First-principles data

| Compound | Symmetry | System | Theory | Remark | Result |
|---|---|---|---|---|---|
| boron nitride | #216 | C_N–Mg_B center, charge +1, spin 1/2, about C1 symmetry, nucleus: N with 4 B at 1.55 to 1.57 Å, 2.39 Å from the atom with the most spin | PBEsol on HSE06 geometries | probably depends on the cell's size | a_iso(¹⁴N) 2.81 MHz; nitrogen-14 anisotropic hyperfine parameter (A∥ − a)/2 2.84 MHz; ¹⁴N NQCC 0.27 MHz; integrated spin magnetization in the atom's Voronoi volume 0.045 electrons |
| wurtzite GaN | P63mc | In on Ga's site next to Mn on Ga's site, charge -1, spin 5/2, about Cs symmetry, nucleus: N with 2 Ga at 1.88 to 1.89 Å, 1 Mn at 2.06 Å and 1 In at 2.08 Å, 2.06 Å from the atom with the most spin | r2SCAN on HSE06 geometries | in a test radical the isotropic part was over 25% off the all-electron value | a_iso(¹⁴N) 2.69 MHz; nitrogen-14 anisotropic hyperfine parameter (A∥ − a)/2 0.36 MHz |
| aluminum nitride | - | B_Al–Ga_Al center, charge +1, spin 1/2, about C1 symmetry, nucleus: N with 4 Al at 1.87 to 1.90 Å, 2.9 Å from the atom with the most spin, the lower in isotropic coupling's size of 2 such | r2SCAN on HSE06 geometries | in a test radical the isotropic part was over 25% off the all-electron value | a_iso(¹⁴N) 4.50 MHz; nitrogen-14 anisotropic hyperfine parameter (A∥ − a)/2 2.54 MHz |
| disilicon dinitride oxide | #36 | C_N–P_Si center, charge -1, spin 1/2, about C1 symmetry, nucleus: N with 2 Si at 1.68 to 1.70 Å and 1 P at 1.86 Å, 1.86 Å from the atom with the most spin | PBEsol on HSE06 geometries | this charge is never the stable one | a_iso(¹⁴N) 75.0 MHz; nitrogen-14 anisotropic hyperfine parameter (A∥ − a)/2 8.13 MHz; ¹⁴N NQCC -2.17 MHz; integrated spin magnetization in the atom's Voronoi volume 0.189 electrons |
| β-silicon nitride | - | Si_N–Si_N center, charge +1, spin 1/2, on the N site with 3 Si at a mean 1.73 Å and the N site with 3 Si at a mean 1.73 Å, about C3 symmetry, nucleus: N with 3 Si at 1.72 Å, 6.01 Å from the atom with the most spin | r2SCAN on HSE06 geometries | this charge is never the stable one; in a test radical the isotropic part was over 25% off the all-electron value | a_iso(¹⁴N) 1.02 MHz; nitrogen-14 anisotropic hyperfine parameter (A∥ − a)/2 0.20 MHz |